DFT results

Task: estimate the r2SCAN result for tetragonal ordered In0.5Ga0.5As in P-42c, tetragonal.
Answer: mass density 5.45 g/cm³, formation energy ΔEcp relative to the most competing phases 17 meV/atom and cohesive energy 3.15 eV atom⁻¹

Task: estimate the r2SCAN+U result for orthorhombic Cr2O5 in Pnma, orthorhombic.
Answer: mass density 3.47 g/cm³, formation energy ΔEcp relative to the most competing phases 62 meV/atom and total density of states (TDOS) at EF 0.07 per eV per atom

Q: What does r2SCAN give for cubic Ta3Co2OsN in Fd-3m, cubic (no spin)?
A: The mass density is 15.79 g/cm³, the cohesive energy is 7.14 eV atom⁻¹ and the total density of states (TDOS) at EF is 0.465 per eV per atom.

Q: What does r2SCAN+rVV10 give for cubic Y2HgSe4 in Fd-3m, cubic?
A: The mass density is 5.75 g/cm³, the formation energy ΔEcp relative to the most competing phases is 24 meV/atom and the cohesive energy is 4.51 eV atom⁻¹.

Task: estimate the r2SCAN result for CsGa4O(OH)3F8 in Cm.
Answer: mass density 3.95 g/cm³, formation energy ΔEcp relative to the most competing phases 43 meV/atom and cohesive energy 4.20 eV atom⁻¹

Q: What does r2SCAN+rVV10 give for cubic Pt7Sb in Fm-3m, cubic?
A: The mass density is 19.63 g/cm³, the cohesive energy is 5.81 eV atom⁻¹ and the total density of states (TDOS) at EF is 1.15 per eV per atom.

Task: estimate the r2SCAN result for V4Tc in I4/m.
Answer: mass density 7.51 g/cm³, formation energy ΔEcp relative to the most competing phases -2 meV/atom, cohesive energy 5.24 eV atom⁻¹ and total density of states (TDOS) at EF 1.06 per eV per atom

Task: estimate the r2SCAN result for orthorhombic KGe2N3 in Cmc21, orthorhombic.
Answer: mass density 4.80 g/cm³ and cohesive energy 4.09 eV atom⁻¹

Q: What does r2SCAN give for MgV2O6 in P-31m?
A: The mass density is 4.06 g/cm³, the formation energy ΔEcp relative to the most competing phases is 107 meV/atom and the cohesive energy is 5.69 eV atom⁻¹.

Task: estimate the r2SCAN+rVV10 result for triclinic Li3MgZnAl7Sb4Te8 in P1, triclinic.
Answer: mass density 4.22 g/cm³, formation energy ΔEcp relative to the most competing phases 19 meV/atom and cohesive energy 3.35 eV atom⁻¹

Task: estimate the PBEsol result for monoclinic BaSc2Zr2C3 in P21/m, monoclinic.
Answer: mass density 4.31 g/cm³, formation energy ΔEcp relative to the most competing phases 35 meV/atom and total density of states (TDOS) at EF 0.53 per eV per atom

Task: estimate the r2SCAN result for monoclinic LuTh3C4 in Cm, monoclinic.
Answer: mass density 9.80 g/cm³, formation energy ΔEcp relative to the most competing phases 92 meV/atom, cohesive energy 6.93 eV atom⁻¹ and total density of states (TDOS) at EF 0.49 per eV per atom

Task: estimate the r2SCAN+U+rVV10 result for triclinic Cr4O5F2 in P1, triclinic.
Answer: mass density 4.82 g/cm³ and formation energy ΔEcp relative to the most competing phases 36 meV/atom

Q: What does r2SCAN give for TaRuSi in Pnma?
A: The mass density is 11.77 g/cm³, the formation energy ΔEcp relative to the most competing phases is -72 meV/atom, the cohesive energy is 6.99 eV atom⁻¹ and the total density of states (TDOS) at EF is 0.63 per eV per atom.

Task: estimate the r2SCAN+rVV10 result for triclinic Mg5InAl9Te20 in P1, triclinic.
Answer: mass density 4.44 g/cm³, formation energy ΔEcp relative to the most competing phases 6 meV/atom and cohesive energy 3.40 eV atom⁻¹

Task: estimate the r2SCAN result for cubic PdSn2 in Pm-3m, cubic.
Answer: mass density 8.51 g/cm³, formation energy ΔEcp relative to the most competing phases 76 meV/atom, cohesive energy 3.80 eV atom⁻¹ and total density of states (TDOS) at EF 0.28 per eV per atom

Q: What does r2SCAN+rVV10 give for tetragonal K4NaIn2SbTe4S4 in P-42m, tetragonal?
A: The mass density is 3.95 g/cm³, the formation energy ΔEcp relative to the most competing phases is 70 meV/atom and the cohesive energy is 3.12 eV atom⁻¹.

Task: estimate the r2SCAN+rVV10 result for monoclinic Bi3Mn2SbSeS7 in Cm, monoclinic.
Answer: mass density 5.83 g/cm³, formation energy ΔEcp relative to the most competing phases 9 meV/atom and cohesive energy 3.58 eV atom⁻¹

Task: estimate the r2SCAN+U result for trigonal Y18MgMo5O36 in P3, trigonal.
Answer: mass density 5.24 g/cm³ and formation energy ΔEcp relative to the most competing phases 11 meV/atom

Q: What does r2SCAN give for AgZn2AlTeS3 in Pmn21?
A: The mass density is 4.49 g/cm³, the formation energy ΔEcp relative to the most competing phases is 48 meV/atom and the cohesive energy is 3.37 eV atom⁻¹.

Task: estimate the rev-vdW-DF2 result for tetragonal Nb7PdSe in P4/nmm, tetragonal.
Answer: mass density 8.63 g/cm³, formation energy ΔEcp relative to the most competing phases 17 meV/atom and total density of states (TDOS) at EF 0.87 per eV per atom

Q: What does r2SCAN give for Hf5Pb2B8 in P-6m2?
A: The mass density is 11.72 g/cm³, the formation energy ΔEcp relative to the most competing phases is 50 meV/atom, the cohesive energy is 6.63 eV atom⁻¹ and the total density of states (TDOS) at EF is 0.26 per eV per atom.

Q: What does r2SCAN give for Hf8C2O in C2/m?
A: The mass density is 12.81 g/cm³, the formation energy ΔEcp relative to the most competing phases is 84 meV/atom, the cohesive energy is 7.15 eV atom⁻¹ and the total density of states (TDOS) at EF is 0.37 per eV per atom.

Q: What does r2SCAN+rVV10 give for tetragonal K2CdGeSe4 in I-42m, tetragonal?
A: The mass density is 4.47 g/cm³, the formation energy ΔEcp relative to the most competing phases is -26 meV/atom and the cohesive energy is 3.22 eV atom⁻¹.